Simulation summary

HSE06 on r2SCAN+rVV10 geometries gives an unsupported (101) slab of rutile TiO2 (space group P42/mnm) containing 5 cation layers (before adsorption) (remark: not checked against measurements; these methods wrongly put other TiO2 phases below rutile) an energy above the bulk P42/mnm rutile phase of 365.0 meV per cation.